Simulation summary

r²SCAN ΔSCF on r²SCAN+rVV10 geometries gives a Si atom (in CH3Cl2Si; bonded to C and 2 Cl, and to O of the surface) of reacted SiMeCl3 (split into CH3Cl2Si (on Ir and O) and Cl (on Ir)) on Ir(111) surface with a 1/4 ML (2×2) oxygen overlayer in fcc hollow sites (coverage 0.98 × 10¹⁴ cm⁻²) (remark: not checked against measurements; other products may be lower) a core-level Si 2p3/2 binding-energy shift (relative to Si bonded to C and 3 Cl in gaseous SiMeCl3, after adding the adsorbate-free surface's work function) of -2.05 eV, an initial-state part of the Si 2p3/2 shift (relative to Si bonded to C and 3 Cl in gaseous SiMeCl3, after adding the adsorbate-free surface's work function) of -0.16 eV and a final-state (screening) part of the Si 2p3/2 shift (relative to Si bonded to C and 3 Cl in gaseous SiMeCl3, after adding the adsorbate-free surface's work function) of -1.89 eV.
HSE06 ΔSCF on r²SCAN+rVV10 geometries predicts that a Si atom (bonded to N and 3 C; one of 2 alike) of intact adsorbed SiMe3(NHSiMe3) on adsorbate-free Si(100) with buckled Si-Si dimers in a p(2×2) arrangement (coverage 0.85 × 10¹⁴ cm⁻²) (remark: not checked against measurements; at best metastable, as a reacted form is lower) has a core-level Si 2p3/2 binding-energy shift (relative to Si bonded to N and 3 C in gaseous SiMe3(NHSiMe3)) of 0.76 eV.
RPBE ΔSCF on r²SCAN+rVV10 geometries gives a Si atom (bonded to N and 3 C; one of 2 alike) of intact adsorbed SiMe3(NHSiMe3) on distorted cubic TaN(100) without adsorbates (coverage 0.65 × 10¹⁴ cm⁻²) (remark: not checked against measurements; the thin slab distorts; the surface is metastable, as it has a lower form; the slab is probably too thin, so it may be 0.4 eV off; at best metastable, as a reacted form is lower; the hole is probably overscreened in this small cell) a core-level Si 2p3/2 binding-energy shift (relative to Si bonded to N and 3 C in gaseous SiMe3(NHSiMe3), after adding the adsorbate-free surface's work function) of -0.22 eV.
PBEsol ΔSCF on r²SCAN+rVV10 geometries gives a Si atom (in C3H10NOSi; bonded to O, N and C, and to O of the surface) of the adsorbed product of the step O-SiMe2(NMe2)* + H2O → O-SiMe(NMe2)(OH)* + CH4 (earlier: SiMe2(NMe2)2 binds at O-H and loses NMe2 as HNMe2) on (101) face of alpha-cristobalite SiO$_2$ carrying 4.9 hydroxyls per square nanometre as single silanols (coverage 0.61 × 10¹⁴ cm⁻²) (remark: not checked against measurements; the product may have lower forms) a Si 2p3/2 core-level shift relative to Si bonded to 2 N and 2 C in gas-phase SiMe2(NMe2)2 of 1.45 eV.
r²SCAN ΔSCF on r²SCAN+rVV10 geometries gives a Si atom (bonded to 2 H and N, and to 2 Ni and Si of the surface) of intact adsorbed SiH3(NiPr2) on pristine NiSi(010) in the Pnma setting with b as the smallest lattice parameter (coverage 0.89 × 10¹⁴ cm⁻²) (remark: not checked against measurements; the thin slab distorts; the surface is metastable, as it has a lower form) a ΔE$_B$(Si 2p3/2) relative to Si bound to 3 H and N in gaseous SiH$_3$(NiPr$_2$), after adding the work function Φ of the adsorbate-free surface of -0.79 eV, an initial-state part of the Si 2p3/2 shift (relative to Si bonded to 3 H and N in gaseous SiH3(NiPr2), after adding the adsorbate-free surface's work function) of 2.11 eV and a final-state (screening) part of the Si 2p3/2 shift (relative to Si bonded to 3 H and N in gaseous SiH3(NiPr2), after adding the adsorbate-free surface's work function) of -2.90 eV.
RPBE ΔSCF on r²SCAN+rVV10 geometries predicts that a Si atom (bonded to H and Cl, and to 2 Ni of the surface) of intact adsorbed SiH3Cl on NiAl(110) (clean surface) (coverage 1.08 × 10¹⁴ cm⁻²) (remark: not checked against measurements; partly dissociated, with a bond stretched by over 18%; at best metastable, as a reacted form is lower) has a ΔE$_B$(Si 2p3/2) relative to Si bound to 3 H and Cl in gaseous SiH$_3$Cl, after adding the work function Φ of the adsorbate-free surface of -2.59 eV.
PBEsol ΔSCF on r²SCAN+rVV10 geometries predicts that a Si atom (in C2H6ClSi; bonded to 2 C and Cl, and to 3 Cu of the surface) of reacted SiMe2Cl2 (split into C2H6ClSi (on Cu) and Cl (on Cu)) on bare Cu(111) (coverage 1.14 per nm²) (remark: not checked against measurements; other products may be lower) has a core-level Si 2p3/2 binding-energy shift (relative to Si bonded to 2 C and 2 Cl in gaseous SiMe2Cl2, after adding the adsorbate-free surface's work function) of -2.66 eV.
PBEsol ΔSCF on r²SCAN+rVV10 geometries predicts that a Si atom (in SiH2; bonded to 2 H, and to N of the surface) of the adsorbed product of the step N-SiH3* + H → N-SiH2* + H2 (earlier: SiH3(NiPr2) binds at N-H and loses NiPr2 as HNiPr2) on (0001)-oriented β-Si$_3$N$_4$ with surface concentrations of 6.0 × 10¹⁴ NH$_2$/cm² and 6.0 × 10¹⁴ NH/cm² (coverage 0.67 × 10¹⁴ cm⁻²) (remark: not checked against measurements; the product may have lower forms; less sure, as electrons probably drifted into a level that the hole pulls down) has a Si 2p3/2 core-level shift (CLS) referenced to Si coordinated by 3 H and N in gas-phase SiH$_3$(NiPr$_2$) of -1.76 eV.